DFT results

[transition-state theory on optB88-vdW//r2SCAN+rVV10 (no better than guessing on published processes)] Cu2O(100) with 5.6 bridging OH per nm² (a model of copper's native oxide) versus amorphous SiO2 with 4.1 OH per nm², initial uptake of MoCl5 after the inhibitor butylphosphonic acid (100 Pa; a full layer wherever it stays), precursor at 10 Pa (remark: r2SCAN+rVV10 missed its lab check on sticking probabilities; first steps on ideal surfaces, not a film's selectivity; one patch of a glass that a learned potential made; the slab has a lower form; this approach missed its lab check on selectivity; uptake on SiO2 is rough; uptake on oxidised Cu may be too low): base-10 logarithm of the oxidized-Cu-to-SiO2 uptake rate ratio at 250 °C = -42.6, base-10 logarithm of the oxidized-Cu-to-SiO2 uptake rate ratio at 400 °C = -32.9, base-10 logarithm of the oxidized-Cu-to-SiO2 uptake rate ratio at 550 °C = -26.7